compound & space group & theory & result \\
\hline
Lu3Mg2CrS8 & R-3m & Boltzmann equation in r²SCAN & fractional contribution of intermode tunnelling to κph at T = 300 K from the phonon Boltzmann equation in r2SCAN 2.19 %; average phonon linewidth-to-frequency ratio at 300 K from the Boltzmann transport equation with r2SCAN 1.05 % \\
Bi2OTe2 & P4/nmm & rev-vdW-DF2 & V/N 28 Å³ per atom \\
Sr2Si5N8 & Pmn2_1 & DFT-r2SCAN & V/N 12 Å³ per atom \\
BiMg2InN4 & Pmn2_1 & DFT-HSE06 & HSE06 lattice thermal conductivity in the a direction at 300 K from the phonon BTE 58.72 W m-1 K-1; b-axis lattice thermal conductivity at 300 K (HSE06, phonon BTE) 34.75 W m-1 K-1; c-axis κl at T = 300 K obtained by solving the BTE at the HSE06 level 41.36 W m-1 K-1; phonon mean-free-path at a normalised accumulated thermal conductivity of 0.5 at 300 K (Peierls–Boltzmann equation, HSE06) 305.1 nm; average lattice thermal conductivity without isotope scattering at 300 K from the Boltzmann transport equation using HSE06 45.86 W m-1 K-1; relative contribution of four-phonon processes to the scattering of heat-carrying modes at 300 K, from the Boltzmann transport equation with HSE06 3.9 % \\